Simulation summary

Formula & System & Theory & Remark & Result \\
\hline
Ti(CH₃)* → Ti(CH₂)* + H* on the Si/Ti-terminated C54-TiSi₂(131) surface (lattice parameters a < b < c) & - & rev-vdW-DF2 & this method missed its lab check & activation barrier from the adsorbed reactant 1.00 eV \\
MoF₅(ads) → MoF₄(ads) + F(ads) on Mo(110) at a NH precoverage of 10.7 nm⁻² & slab cell with a surface area of 1.12 nm² & rev-vdW-DF2 & this method missed its lab check on clean surfaces' barriers; the layer rearranges into a higher form than its reference, and a lower one may exist; an adsorbed state may be short-lived; it may split as it lands; the barrier may be too high, as the path starts above the reactants' lowest state; the saddle has no imaginary mode on a rigid slab & activation barrier from the adsorbed reactant 0.61 eV \\
the reaction Si3H8* → SiH3SiH2* + SiH3* on Si-terminated CoSi2(111) precovered with 3.4 (EtCp) per nm² & 1.49 nm² cell & rev-vdW-DF2 & this method missed its lab check on clean surfaces' barriers; the layer has a lower arrangement that the search missed; only an estimate, as no saddle converged & activation barrier from the adsorbed reactant 3.09 eV; energy of the transition state relative to the gas-phase reactant 2.65 eV \\
reaction Sc(N(CH3)2)3* → Sc(N(CH3)2)2* + N(CH3)2* on Al/Sc-terminated Al3Sc(111) precovered with 3.4 CH3CH(CH2)CH3 per nm² & slab cell with a surface area of 2.03 nm² & optB88-vdW//rev-vdW-DF2 & the same calculation in rev-vdW-DF2 missed its lab check on clean surfaces' barriers; the saddle has no imaginary mode on a rigid slab & activation barrier from the adsorbed reactant 1.42 eV; energy of the transition state relative to the gas-phase reactant 0.34 eV \\
the reaction SiHN(CH3)2* → SiN(CH3)2* + H* on Ni/Si-terminated NiSi(010) (axes b < a < c) & - & rev-vdW-DF2 & this method missed its lab check & activation barrier from the adsorbed reactant 0.76 eV \\
CH₃OH* → CH₃O* + H* on Al/Cu-terminated η2-CuAl(001) (axes b < c < a) & - & optB88-vdW//rev-vdW-DF2 & the same calculation in rev-vdW-DF2 missed its lab check & activation barrier from the adsorbed reactant 0.36 eV; energy of the transition state relative to the gas-phase reactant -0.66 eV \\
reaction Rh(CH2CHCHCH2)(Cp)* → Rh(cyclo[CCHCHCHCH])(CH2CHCHCH2)* + H* on Rh(111) precovered with 5.7 NH per nm² & slab cell with a surface area of 1.57 nm² & rev-vdW-DF2 & this method missed its lab check on clean surfaces' barriers; an adsorbate's ring lies on the surface, and has nearly left its metal; an adsorbed state may be short-lived & activation barrier from the adsorbed reactant 0.44 eV \\
N(CH₃)₂ ligand loss from Al(N(CH₃)₂)F* to give AlF* and N(CH₃)₂* on the Al-terminated (100) surface of NiAl & - & r²SCAN+rVV10//rev-vdW-DF2 & the same calculation in rev-vdW-DF2 missed its lab check & activation barrier from the adsorbed reactant 1.03 eV \\
the reaction Al(CH3)2Cl* → Al(CH3)2* + Cl* on Al-terminated Al3Ti(110) precovered with 15.0 F per nm² & 1.4 nm² cell & rev-vdW-DF2 & this method missed its lab check on clean surfaces' barriers; the surface itself rearranges; the layer rearranges into a higher form than its reference, and a lower one may exist; the layer has a lower arrangement that the search missed; may include a further rebuilding of the surface; only an estimate, as no saddle converged & activation barrier from the adsorbed reactant 0.02 eV \\
the reaction Al(CH3)ClI* → Al(CH3)I* + Cl* on Al-terminated D023-ZrAl3(110) & - & rev-vdW-DF2 & this method missed its lab check & activation barrier from the adsorbed reactant 0.11 eV; energy of the transition state relative to the gas-phase reactant -1.90 eV \\
the reaction TaBr* → Ta* + Br* on Al-terminated Al3Ta(110) precovered with 9.3 C per nm² & 1.4 nm² cell & RPBE//rev-vdW-DF2 & the surface itself rearranges; an adsorbed state may be short-lived; the layer has a lower arrangement that the search missed; the search may have missed a lower arrangement of the layer; may include a further rebuilding of the surface & activation barrier from the adsorbed reactant 1.34 eV \\
dissociation of H from adsorbed AlH₂(N(CH₃)₂), leaving AlH(N(CH₃)₂)* with H* also adsorbed, on the Al-terminated (10-11) facet of Ni₂Al₃ & - & RPBE//rev-vdW-DF2 & - & activation barrier from the adsorbed reactant 0.53 eV; energy of the transition state relative to the gas-phase reactant -1.28 eV \\
the reaction CH3OH* → CH2OH* + H* on Ru(0001) precovered with 2.9 PF3 per nm² & 1.02 nm² cell & r²SCAN+rVV10//rev-vdW-DF2 & the same calculation in rev-vdW-DF2 missed its lab check on clean surfaces' barriers & activation barrier from the adsorbed reactant 0.69 eV; reverse activation barrier from the separately adsorbed products 0.91 eV; energy of the transition state less that on the clean surface, both relative to the gas -0.11 eV \\
the reaction Ni(CO)4* → Ni(CO)3* + CO* on Si-terminated NiSi2(111) precovered with 15.6 Si per nm² & 1.15 nm² cell & rev-vdW-DF2 & this method missed its lab check on clean surfaces' barriers & activation barrier from the adsorbed reactant 0.63 eV; reverse activation barrier from the separately adsorbed products 0.53 eV; energy of the transition state relative to the gas-phase reactant 0.33 eV \\
SiH₂Cl₂* dissociation to SiHCl₂* and H* on the Co/Si-terminated CoSi(100) surface with 13.7 preadsorbed Si atoms per nm² & slab cell with a surface area of 1.17 nm² & RPBE//rev-vdW-DF2 & the reactant is unbound in this method, so this means little & activation barrier from the adsorbed reactant 0.60 eV \\
reaction cyclo[C(CH₃)(SiH)CHCHCHCH]* → cyclo[C(CH₃)(Si)CHCHCHCH]* + H* on Si-terminated HfSi(210) (axes b < c < a) & - & rev-vdW-DF2 & this method missed its lab check & activation barrier from the adsorbed reactant 0.58 eV \\
reaction Ni(CO)4* → Ni(CO)3* + CO* on Ni-terminated δ-Ni2Si(100) (axes b < a < c) precovered with 13.4 Si per nm² & slab cell with a surface area of 1.05 nm² & RPBE//rev-vdW-DF2 & the surface itself rearranges; the reactant is unbound in this method, so this means little & activation barrier from the adsorbed reactant 0.59 eV \\
Cl transfer to the surface (SiCl₂* → SiCl* + Cl*) on the Si-terminated Mo₃Si(110) slab with a preadsorbed F layer of 14.8 atoms nm⁻² & slab cell with a surface area of 1.35 nm² & RPBE//rev-vdW-DF2 & the surface itself rearranges; the layer rearranges into a lower form than its reference; the layer has a lower arrangement that the search missed; the barrier may be too high, as the path starts above the reactants' lowest state; counts from the reactant's rearranged layer; the top may be too high, as its layer is in a higher form than the reactant's; may include a further rebuilding of the surface; only an estimate, as no saddle converged & activation barrier from the adsorbed reactant 1.71 eV \\
CHCCHCHCHC(a) → CCHCHCHCC(a) + H(a) on RuAl(110)-Al/Ru & - & optB88-vdW//rev-vdW-DF2 & the same calculation in rev-vdW-DF2 missed its lab check & activation barrier from the adsorbed reactant 0.93 eV \\
HCl* dissociation step to Cl* + H* on RhAl(110), Al/Rh termination, 7.9 P per nm² precoverage & slab cell with a surface area of 1.01 nm² & RPBE//rev-vdW-DF2 & the layer has a lower arrangement that the search missed; the surface itself rearranges; the search may have missed a lower arrangement of the layer & activation barrier from the adsorbed reactant 0.08 eV; energy of the transition state relative to the gas-phase reactant 0.14 eV \\
reaction CO* → C* + O* on Al/Co-terminated CoAl(110) precovered with 6.6 CO per nm² & slab cell with a surface area of 0.91 nm² & RPBE//rev-vdW-DF2 & the layer rearranges into a higher form than its reference, and a lower one may exist & activation barrier from the adsorbed reactant 2.23 eV; reverse activation barrier from the separately adsorbed products 1.87 eV; energy of the transition state less that on the clean surface, both relative to the gas 0.71 eV \\
reaction TiBr4* → TiBr3* + Br* on Al-terminated γ-TiAl(110) precovered with 6.6 C2H5 per nm² & slab cell with a surface area of 1.37 nm² & RPBE//rev-vdW-DF2 & the surface itself rearranges; may include the slab's own magnetism; the program warned about an electronic state; the barrier may be too high, as the path starts above the reactants' lowest state; the layer rearranges into a higher form than its reference, and a lower one may exist; may include a further rebuilding of the surface; the reactant is unbound in this method, so this means little & activation barrier from the adsorbed reactant 2.98 eV \\
reaction MoH(NH3)Cp2* → Mo(NH3)Cp2* + H* on Mo/N-terminated β-Mo2N(001) & - & optB88-vdW//rev-vdW-DF2 & the same calculation in rev-vdW-DF2 missed its lab check; an adsorbate's ring lies on the surface, and has nearly left its metal & activation barrier from the adsorbed reactant 0.22 eV \\
the reaction SiH3OCH(CH2N(CH3)2)(CH3)* → SiH2OCH(CH2N(CH3)2)(CH3)* + H* on Ni(111) & - & optB88-vdW//rev-vdW-DF2 & the same calculation in rev-vdW-DF2 missed its lab check; the path may rise further; it probably has a faster way to split; only an estimate, as no saddle converged & activation barrier from the adsorbed reactant 0.24 eV; energy of the transition state relative to the gas-phase reactant -0.69 eV \\